{"compound": "hexagonal MnNiGa", "method": "r²SCAN+DMFT at 600 K with a fixed double counting, paramagnetic", "DMFT bandgap Eg in the PM phase [eV]": 0.0, "largest DMFT instantaneous local moment m_inst along the spin quantisation axis [μ_B]": 3.49, "maximum persistent local moment μ_loc (one Cartesian component, paramagnetic DMFT) [μ_B]": 3.26}
{"compound": "HgGaSbTe", "space_group": "#160", "method": "HSE", "theoretical minimum direct band gap [eV]": 0.23}